{"formula": "CuSbSe2 (copper antimony diselenide)", "sg": "Pnma", "xc": "a calculation of effective masses (r²SCAN on HSE06+D3's structure, without spin-orbit coupling)", "hole effective mass in the lightest direction [m_0]": 0.29, "effective hole mass mh* along the direction of largest mass [m_0]": 0.62, "VB1–VB2 splitting at the VBM [eV]": 0.76, "minimum energy separation to the next conduction band for states near the CBM [eV]": 0.08, "minimum VB1–VB2 splitting over states near the VBM [eV]": 0.44}